compound & space group & case & functional & result \\
\hline
Al5AsO9 & P-3 & - & r²SCAN+rVV10 & density 4.01 g/cc; energy relative to the most stable decomposition products 11 meV/atom; cohesive energy Ec 6.18 eV atom⁻¹ \\
LuBi2O4Br & P4/mmm, No. 123 & - & r²SCAN+rVV10 & total (electronic + ionic) dielectric constant 21.4 \\
Na5Li2Hg & Pmma, No. 51 & - & DFT (r2SCAN) & atomic volume 29.6 Å³/atom \\
BaPdSb2 & Cmcm, No. 63 & - & DFT-PBEsol & intrinsic resistivity at 300 K 33.3 uOhm cm \\
tetragonal AgI & P4/nmm, No. 129 & - & r²SCAN+D4 & splitting between the spin-up and spin-down valence band maxima 0.00 eV \\
MgBeSi & P4/nmm, No. 129 & - & phonons alone in PBEsol, at 300 K & 300 K mean free path of conduction electrons 6.3 nm \\
skutterudite Ge3Ir2S3 & - & - & hybrid DFT (HSE06) & calculated Eg (direct) 1.85 eV \\
Ba3Au2 & P4/mbm & - & DFT (r2SCAN) & atomic volume 37.1 Å³/atom \\
AuAlS2 & R-3m & - & DFT (r2SCAN) & electron effective mass m* 0.32 m_0 \\
LaZn3Ga & I4mm & - & DFT-PBEsol & atomic volume 18.9 Å³/atom \\
Y6B7F6 & C2/m, No. 12 & - & r²SCAN+rVV10 & formation energy -2.23 eV atom⁻¹ \\
MgAlGe & P4/nmm, No. 129 & - & DFT-PBEsol & net magnetization 0.00 μB/atom \\
Th2N2Se & P-3m1 & - & hybrid DFT (HSE06) & formation energy -2.10 eV atom⁻¹ \\
CaPd2Ga & Fm-3m, No. 225 & - & DFT (r2SCAN) & density 7.71 g/cc; energy relative to the most stable decomposition products 195 meV/atom; cohesive energy Ec 3.89 eV atom⁻¹; DOS(EF) 0.49 per eV per atom \\
Sr2FeO3 & Immm & - & hybrid DFT (HSE06) & calculated Eg (direct) 2.71 eV \\
RbNa2O(OH) & I4mm, No. 107 & - & DFT (r2SCAN) & net magnetization 0.00 μB/atom \\
SnGeSe3 & Cmc2_1, No. 36 & - & r²SCAN+rVV10 & calculated band-gap energy 1.30 eV \\
PbLaGaS4 & P2_1, No. 4 & - & DFT (r2SCAN) & formation energy -1.38 eV atom⁻¹ \\
NaZnGaN2 & P3m1 & temperature: 300 & DFT (r2SCAN) & lattice contribution to the thermal conductivity at room temperature, maximized over direction (Boltzmann equation, r2SCAN functional) 11.31 W m⁻¹ K⁻¹; lattice thermal conductivity along the least conductive direction at room temperature (r2SCAN) 4.10 W m⁻¹ K⁻¹; κph anisotropy (most conductive over least conductive direction) at room temperature in r2SCAN 2.8; lattice contribution to the thermal conductivity at room temperature (directional average, single isotope per element, r2SCAN + BTE) 9.06 W m⁻¹ K⁻¹; mean relative phonon linewidth at room temperature (r2SCAN) 1.6 %; four-phonon scattering fraction for heat-carrying modes at room temperature from the Boltzmann transport equation with r2SCAN 11 % \\
Ca2WO5 & P2_1/c, No. 14 & - & DFT (r2SCAN) & net magnetization 0.00 μB/atom \\
KCrTe2 & R-3m, No. 166 & - & DFT (r2SCAN) & highest hole effective mass in any crystal direction 4.37 m_0; vertical energy spacing from the valence band edge to the next band below 0.00 eV; minimum energy separation to the next conduction band for states near the CBM 0.58 eV; minimum splitting between the top two valence bands near the VBM 0.00 eV \\
Rb4Ta3SbO12 & R3m, No. 160 & - & hybrid DFT (HSE06) & formation energy -2.34 eV atom⁻¹ \\
PaPt4Ge12 & Im-3, No. 204 & - & DFT (r2SCAN) & density 9.84 g/cc; energy relative to the most stable decomposition products 21 meV/atom; cohesive energy Ec 4.78 eV atom⁻¹; DOS(EF) 0.41 per eV per atom \\
Mg4Hg2In2Te & I4/mmm, No. 139 & - & r²SCAN, from the optical spectrum & ωp,intra 6.59 eV \\